{"compound": "Cu at the symmetric Σ9 (221)[1-10] tilt GB in Mo (bcc)", "system": "Mo-site substitution, solute areal density 1.12 nm⁻²", "method": "r2SCAN", "shortest Cu-Mo distance [Å]": 2.41, "Bader charge of the Cu solute [e]": -0.63, "expansion normal to the boundary, relative to the clean one [Å]": -0.05}